Within DFT (r2SCAN), an O atom (neighbours Zn at 1.96 Å (which has 4 O), Zn at 1.99 Å (5 O), Zn at 2.00 Å (4 O), In at 2.34 Å (6 O); 3.44 Å from the defect) at an O vacancy (charge +1; the missing O was bonded to 2 In and 2 Zn; nearest metals Zn at 1.8 Å, Zn at 2.3 Å, In at 2.4 Å, In at 2.6 Å and Zn at 2.8 Å) in In-Zn-O in the amorphous phase (In:Zn at. ratio 1:3) (remark: a learned potential made the glass; it may ionize in a larger cell; this form is never the stable one in HSE06) is found to have a net s spin on the atom (in its PAW sphere) of 0.005 electrons and a net p spin on the atom (in its PAW sphere) of 0.041 electrons.

An O atom (bonded to 3 In; 3.66 Å from the defect) at an O vacancy (charge +2; the missing O was bonded to 2 In and 1 Ga; nearest metals In at 2.1 Å, In at 2.4 Å, Ga at 2.6 Å, Ga at 3.6 Å and In at 3.7 Å) in In-Ga-O in the amorphous phase (In:Ga at. ratio 1:1) was studied in DFT (r2SCAN) (remark: such values missed their lab check; a learned potential made the glass; includes a lasting rearrangement of the glass), where its quadrupole coupling C_Q of ¹⁷O equals 5.77 MHz and its field-gradient asymmetry η equals 0.36.

Within ωB97M(2)//PBE0-D3(BJ), the gas-phase reaction Hf(OEt)4 + H2O → Hf(OH)(OEt)3 + EtOH (remark: not checked against measurements) is found to have a reaction enthalpy at 298 K of 11.8 kJ/mol.

Within RPBE + dilute-defect thermodynamics, Al vacancy in Ru2Al3 (I4/mmm) (site of multiplicity 4 and symmetry 4mm) (remark: the same calculation in r2SCAN missed its lab check on diffusion in compounds; uses lower magnetic states in which it wasn't relaxed) is found to have an effective (Arrhenius) formation energy at 300 °C (stoichiometric crystal) of 2.01 eV, an effective (Arrhenius) formation energy at 300 °C (0.2 at.% excess Al) of 2.72 eV and an effective (Arrhenius) formation energy at 300 °C (0.2 at.% excess Ru) of 1.30 eV.

Within DFT (r2SCAN), H at the Rh Σ3 (111)[1-10] symmetric tilt GB (fcc) (A = 0.75 nm² per solute) (remark: not checked against measurements; the host has moments that may be an artifact) is found to have a free-surface segregation energy from an interstitial site in bulk Rh (negative if bound) (solute at its most stable site on either fracture surface) of -0.87 eV.

The intrinsic-type stacking fault on the (111) plane of ZnS (F-43m, cubic) (2% biaxial compressive strain in the plane) was studied in PBEsol on r²SCAN geometries (remark: not checked against measurements), where its fault energy equals 6.5 mJ/m².

An O atom (bonded to 3 In; 2.85 Å from the defect) at an O vacancy holding one H (charge -1; as H on metal; the missing O was bonded to 3 In; nearest metals In at 2.1 Å, In at 2.1 Å, In at 3.1 Å, In at 3.6 Å and Ga at 3.7 Å) in amorphous In-Ga-Zn oxide (In:Ga:Zn = 10:1:1) was studied in DFT (r2SCAN) (remark: not checked against measurements; a learned potential made the glass; it may ionize in a larger cell; metals trap two of the electrons, and in HSE06 such forms are almost never as stable as charge +1; includes a lasting rearrangement of the glass; without the cell's charged background, about 0.2 eV higher per unit of positive charge; with the core hole its sign may differ), where its initial-state O 1s binding-energy shift (relative to its element's mean in the defect-free film) equals 0.22 eV and its initial-state O 1s binding-energy shift (relative to the same atom without the defect) equals 0.22 eV.

gaseous Se(OH)⁻ (singlet, anion of: hydroxoselenium) was studied in ωB97X-D3(BJ), where its zero-point energy equals 0.341 eV.

Within r²SCAN ΔSCF on r²SCAN+rVV10 geometries, a Cl atom (bonded to Hf of the surface; accepting an H bond from O) of reacted SiMe3Cl (split into C3H9Si (on O) and Cl (on Hf)) on hydroxylated monoclinic HfO2(-111), with 2.3 terminal OH and 2.3 bridging OH per nm² (coverage 0.76 per nm²) (remark: not checked against measurements; other products may be lower) is found to have a core-level Cl 2p3/2 binding-energy shift (relative to Cl bonded to Si in gaseous SiMe3Cl) of -2.11 eV, an initial-state part of the Cl 2p3/2 shift (relative to Cl bonded to Si in gaseous SiMe3Cl) of -0.56 eV and a final-state (screening) part of the Cl 2p3/2 shift (relative to Cl bonded to Si in gaseous SiMe3Cl) of -1.55 eV.

An O atom (bonded to 1 In, 1 Ga and 1 Zn; 3.57 Å from the defect) at interstitial H (charge -1; as H on metal; nearest metals In at 2.1 Å, In at 2.2 Å, In at 2.2 Å, In at 2.9 Å and Zn at 2.9 Å) in amorphous In-Ga-Zn oxide (In:Ga:Zn = 5:1:6) was studied in HSE06 on r²SCAN geometries (remark: such values missed their lab check; a learned potential made the glass; usually not the lowest form at this charge), where its quadrupole coupling C_Q of ¹⁷O equals 4.19 MHz.

Within DFT (LDA), ZrO2, tetragonal, S.G. P42/nmc, 6.25% of cation sites occupied by Te (fully relaxed Zr30Te2O64 supercell, one special quasi-random structure) (remark: not checked against measurements) is found to have a mean optical permittivity of 5.84.

Within r²SCAN+rVV10, an isolated slab with 5 metal-atom layers built from bulk P21/c Hf0.5Zr0.5O2 in the (111) orientation (Hf/Zr in alternate layers, double-sided adsorption, 6 H2O per side, cell area 49 Å²) (remark: not checked against measurements; some molecules are loosely bound and turn easily; sensitive to the arrangement of H) is found to have a mean bond length in cation layer 1 (counted from the face with the higher vacuum level) of 2.136 Å, a mean bond length in cation layer 2 (counted from the face with the higher vacuum level) of 2.130 Å, a mean bond length in cation layer 3 (counted from the face with the higher vacuum level) of 2.132 Å, a mean bond length in cation layer 4 (counted from the face with the higher vacuum level) of 2.130 Å and a mean bond length in cation layer 5 (counted from the face with the higher vacuum level) of 2.137 Å.